Simulation summary

low-cristobalite SiO₂(101) with 4.9 NH₂ per square nanometre, etch step (*O)2Si(OH)2 + H2O(g) → (*O)Si(OH)3 + *OH (H2O breaking the Si-O back bond; once the site has reacted with 1 H2O), computational cell spanning 1.63 nm² in the surface plane by r2SCAN+rVV10 (remark: not checked against measurements; the surface is metastable, as it has a lower form) -> adsorption energy before reaction (negative if bound) -0.56 eV, reaction energy (from the separated reactants to the product) 0.05 eV, reaction energy (from the separated reactants to the product, at the best site found) -0.31 eV
Ge(110) covered by 1 ML F (one per top Ge atom), etch step (*Ge)(*GeF)2GeF + NH3(g) → (*Ge)(*GeF)2Ge(NH2) + HF(g) (NH3 replacing F), simulation cell with a 1.36 nm² cross-section parallel to the surface by HSE06-D3(BJ)//r2SCAN+rVV10 (remark: not checked against measurements) -> adsorption energy before reaction (negative if bound) -0.90 eV, reaction energy (from the separated reactants to the separated products) 0.05 eV, reaction energy (from the separated reactants to the separated products, at the best site found) -0.03 eV, reaction energy (from the separated reactants to the adsorbed products, before desorption) -0.29 eV, desorption energy of the gaseous product 0.33 eV
a-Si₂N₂O (1.7 NH₂ nm⁻², 3.4 OH nm⁻², 3.4 NH nm⁻²), etch step (*N)(*O)2SiF + HF(g) → (*O)2SiF2 + *NH (HF breaking the Si-N back bond), reacting Si (pre-reaction bonds Si–F 1.59, Si–O 1.62/1.62, Si–N 1.70 Å), 1.70 Å bond broken, 1.18 nm² slab cell by HSE06-D3(BJ)//r2SCAN+rVV10 (remark: not checked against measurements; one patch of a glass that a learned potential made; one site of one small amorphous model; the surface is metastable, as it has a lower form) -> adsorption energy before reaction (negative if bound) -0.76 eV
β-ZrF₄(100) with one added ZrF₄ unit, ligand transfer F* + NbCl5 → Cl* + NbFCl4, which hands Cl to the added Zr atom (originally bonded to 6 F), simulation cell with a 1.54 nm² cross-section parallel to the surface by ωB97M-V//r2SCAN+rVV10 (remark: not checked against measurements) -> adsorption energy before reaction (negative if bound) -1.21 eV, reaction energy (from the separated reactants to the separated products) 0.00 eV, reaction energy (from the separated reactants to the adsorbed products, before desorption) -1.19 eV, desorption energy of the gaseous product 1.20 eV
pristine Ru(10-10) surface, etch step O2(g) → 2 O (each on 2 Ru) (O2 breaking its O-O bond), simulation cell with a 0.92 nm² cross-section parallel to the surface by RPBE//r2SCAN+rVV10 (remark: not checked against measurements; its electronic state is in doubt; r2SCAN+rVV10's magnetism here may be an artefact) -> adsorption energy before reaction (negative if bound) -2.18 eV, reaction energy (from the separated reactants to the product) -4.90 eV
fluorinated anatase TiO2(101), with 5.2 terminal F and 5.2 bridging F per nm², etch step *TiF2 + HCl(g) → *TiF2-Cl + H (on 1 O) (HCl splitting its H-Cl bond), 1.16 nm² cell by RPBE//r2SCAN+rVV10 (remark: not checked against measurements) -> adsorption energy before reaction (negative if bound) 0.07 eV, reaction energy (from the separated reactants to the product) 1.33 eV, energy of the same dissociation (from the separated reactants to its lowest product found, which may be bonded otherwise than in the equation) 1.46 eV
otherwise H-covered diamond(001)-2×1, reaction H(g) + CH3* → CH4(g) (abstraction by a radical) at a surface C atom, a neighbouring C bears H, 1.01 nm² cell by ωB97M-V//r2SCAN+rVV10 with a CCSD(T) cluster correction (remark: not checked against measurements) -> adsorption energy before reaction (negative if bound) -0.01 eV, reaction energy (from the separated reactants to the separated products) -0.65 eV, reaction energy (from the separated reactants to the adsorbed products, before desorption) -0.79 eV, desorption energy of the gaseous product 0.15 eV
clean (110) surface of AlAs, reaction PH2C(CH3)3(g) → PHC(CH3)3* + H* (dissociative adsorption; PHC(CH3)3 goes to the Al atom and H to the As atom) at two bonded surface atoms (bare Al and bare As), calculated in a cell of 1.36 square nanometers by r2SCAN+rVV10 (remark: not checked against measurements) -> adsorption energy before reaction (negative if bound) -1.42 eV, reaction energy (from the separated reactants to the product) -0.54 eV
bare GaSb(110) surface, reaction Ga(CH3)3(g) → Ga(CH3)2* + CH3* (dissociative adsorption; Ga(CH3)2 goes to the Sb atom and CH3 to the Ga atom) at two bonded surface atoms (bare Ga and bare Sb), cell cross-section 1.58 nm² parallel to the surface by rev-vdW-DF2//r2SCAN+rVV10 (remark: not checked against measurements) -> adsorption energy before reaction (negative if bound) -0.68 eV, reaction energy (from the separated reactants to the product) -0.99 eV
4H-SiC(0001) with every top-layer Si capped by one OH, reaction O-H* + Si2Cl6 → O-Si(SiCl3)Cl2* + HCl (first ligand exchange; SiCl3 = trichlorosilyl), calculated in a cell of 0.98 square nanometers by RPBE//r2SCAN+rVV10 (remark: not checked against measurements; on the hexagonally stacked one of this polytype's two terraces) -> adsorption energy before reaction (negative if bound) 0.36 eV, reaction energy (from the separated reactants to the separated products) 1.18 eV, reaction energy (from the separated reactants to the separated products, at the best site found) 1.04 eV, reaction energy (from the separated reactants to the adsorbed products, before desorption) 1.40 eV, desorption energy of the gaseous product -0.22 eV
otherwise H-terminated Ge(001)-(2×1), reaction SbH3(g) → SbH2* + H* (dissociative adsorption; SbH2 goes to the Sn atom and H to the Ge atom) at the two atoms of one dimer (bare Ge and bare Sn), cell cross-section 2.56 nm² parallel to the surface by RPBE//r2SCAN+rVV10 (remark: not checked against measurements) -> adsorption energy before reaction (negative if bound) -0.20 eV, reaction energy (from the separated reactants to the product, at the best site found) -1.18 eV
fluorinated bixbyite In₂O₃(111) with 3.4 F/nm², ligand transfer F* + AlCl(CH3)2 → CH3* + AlFCl(CH3), which hands CH3 to a top In atom (originally bonded to 3 O and 3 F), simulation cell with a 1.78 nm² cross-section parallel to the surface by rev-vdW-DF2//r2SCAN+rVV10 (remark: not checked against measurements; the reagent may bind far more strongly at the surface's O) -> adsorption energy before reaction (negative if bound) -1.96 eV
hydroxylated alpha-Al₂O₃ (0001) surface with 15.3 bridging OH groups per square nanometre, reaction O-H* + SbCl3 → O-SbCl2* + HCl (first ligand exchange), cell cross-section 1.37 nm² parallel to the surface by rev-vdW-DF2//r2SCAN+rVV10 (remark: not checked against measurements) -> adsorption energy before reaction (negative if bound) -0.92 eV, reaction energy (from the separated reactants to the separated products) -0.16 eV, reaction energy (from the separated reactants to the separated products, at the best site found) -0.42 eV, reaction energy (from the separated reactants to the adsorbed products, before desorption) -0.56 eV, desorption energy of the gaseous product 0.40 eV
(0001)-oriented beta-Si₃N₄ with surface concentrations of 6.0 NH₂/nm2 and 6.0 NH/nm2, reaction N-H* + P(NMe2)3 → N-P(NMe2)2* + HNMe2 (first ligand exchange), calculated in a cell of 1.50 square nanometers by rev-vdW-DF2//r2SCAN+rVV10 (remark: not checked against measurements) -> adsorption energy before reaction (negative if bound) -0.58 eV, reaction energy (from the separated reactants to the separated products) -0.40 eV, reaction energy (from the separated reactants to the adsorbed products, before desorption) -0.79 eV, desorption energy of the gaseous product 0.39 eV
monoclinic HfO₂(-111) bearing 2.3 terminal OH and 2.3 bridging OH per nm² (hydroxylated), reaction O-GaMe2* + H2O → O-GaMe(OH)* + CH4 (co-reactant's ligand exchange; following O-H* + GaMe3 → O-GaMe2* + CH4; the grafted Ga is bonded to one O and one OH of the surface), calculated in a cell of 1.31 square nanometers by r2SCAN+rVV10 (remark: not checked against measurements) -> adsorption energy before reaction (negative if bound) -1.43 eV, reaction energy (from the separated reactants to the separated products) -1.75 eV, reaction energy (from the separated reactants to the adsorbed products, before desorption) -2.05 eV, desorption energy of the gaseous product 0.30 eV
bare GaAs(110) surface, reaction CBr4(g) → CBr3* + Br* (dissociative adsorption; CBr3 goes to the As atom and Br to the Ga atom) at two top atoms that face each other across a trough (bare Ga and bare As), cell cross-section 1.35 nm² parallel to the surface by r2SCAN+rVV10 (remark: not checked against measurements) -> adsorption energy before reaction (negative if bound) -0.65 eV, reaction energy (from the separated reactants to the product) -1.76 eV